Simulation summary

## lanthanum nickel gallium oxide (La2NiGaO6) (No. 12), AFM stacking of FM (001) layers
r²SCAN results
cell volume per atom: 11.6 Å³ per atom

## beryllium mercury zinc telluride (BeHgZn2Te4) (No. 160)
r²SCAN results
cell volume per atom: 28.7 Å³ per atom

## hafnium tin selenide (HfSnSe4) (No. 2), ordered P-1 structure with 58% unlike-atom pairs
r²SCAN+D3(BJ) results
cell volume per atom: 26.4 Å³ per atom

## C4H4As8 (P21/c), at 6 GPa
r²SCAN+D3(BJ) results
cell volume per atom: 14.4 Å³ per atom